First-principles data

Crystal, Symmetry, Case, Method, Remark, Result, observed
BaPb2Cl6, P3, -, G0W0@r2SCAN (with r2SCAN's spin-orbit coupling added), -, "calculated smallest direct gap from G0W0 with spin-orbit coupling 5.02 eV; calculated E_g,dir − E_g (G0W0+SOC) 0.00 eV", -
CaPbLa2O6, P21/c, -, r2SCAN, -, cell volume per atom 15.0 A^3/atom, -
(C6H2O2Cl2)(Br2), P-1, -, r2SCAN, -, calculated band gap E_g 1.37 eV, -
NdLiS2, R-3m, -, r2SCAN+rVV10, 4f levels left out, calculated band gap E_g 2.03 eV, -
CdCaBaSb2, Cmc21, start: r²SCAN, GW (G0W0@r2SCAN), -, calculated band gap E_g 1.08 eV, -
SnHgCs2, Cmcm, -, r2SCAN+rVV10, -, total magnetic moment per atom 0.00 Bohr magnetons per atom, -
Cs2Mn3S4, Ibam, -, r2SCAN+rVV10, -, current spin polarization P (maximized over direction) 0.0 %; maximum altermagnetic spin splitting 0.00 eV; avg. altermagnetic splitting ΔE_avg 0.000 eV, -
EuGeTaO6, P312, -, r2SCAN, -, total magnetic moment per atom 0.67 Bohr magnetons per atom, -
V3O5F, Pm, -, r2SCAN+U+rVV10, -, largest atomic magnetic moment 1.44 Bohr magnetons; J_s 0.51 T; energetic preference for ferromagnetism over the lowest-lying alternative ordering 8 meV per magnetic atom, -
orthorhombic CaKCl3, -, -, r2SCAN+rVV10, -, density ρ 2.21 g cm⁻³; formation energy with respect to competing phases -13 meV/atom; atomization energy per atom 4.04 eV atom⁻¹, density 2.16 g/cm³ (chlorocalcite (orthorhombic))
MgS, P42/mnm, -, r2SCANh, -, total magnetic moment per atom 0.00 Bohr magnetons per atom, -
LiMn6Ga2Ge4, P6/mmm, -, PBE, -, density ρ 6.77 g cm⁻³; formation energy with respect to competing phases 31 meV/atom; atomization energy per atom 3.60 eV atom⁻¹; Fermi-level density of states 0.48 per eV per atom, -
NO3Br, P21, -, r2SCAN+D4, -, total magnetic moment per atom 0.00 Bohr magnetons per atom, -
Be7Y2S, R32, -, r2SCAN, -, density ρ 3.27 g cm⁻³; formation energy with respect to competing phases 286 meV/atom; atomization energy per atom 4.10 eV atom⁻¹; Fermi-level density of states 0.38 per eV per atom, -
ZnSrOS, P63mc, -, r2SCANh, -, enthalpy of formation -2.08 eV atom⁻¹, -
Fe2PbNaO6, P312, -, r2SCAN, -, density ρ 5.19 g cm⁻³; formation energy with respect to competing phases 119 meV/atom; atomization energy per atom 4.36 eV atom⁻¹, -
CuBr2, Pbca, -, r2SCAN+rVV10, -, total magnetic moment per atom 0.00 Bohr magnetons per atom, -
AuKO2, Pmmm, -, r2SCANh, -, "calculated smallest direct band-gap energy E_g,dir 3.02 eV; density ρ 7.07 g cm⁻³", density 7.06 g/cm³ (X-ray powder diffraction)
Th2GdAs2Te, P63/mmc, -, PBE, -, enthalpy of formation -1.34 eV atom⁻¹, -
chalcopyrite MnSiP2, -, -, PBE, -, total magnetic moment per atom 0.00 Bohr magnetons per atom, -
Fe2MnAs, Cmcm, -, r2SCAN, -, cell volume per atom 14.1 A^3/atom, -
RbPtIrF6, Pmmm, -, r2SCAN, -, enthalpy of formation -1.59 eV atom⁻¹, -
GaOI, Pca21, -, HSE06, -, calculated band gap E_g 1.89 eV, -
RbFeO6C2, P-421m, -, r2SCAN, -, enthalpy of formation -0.77 eV atom⁻¹, -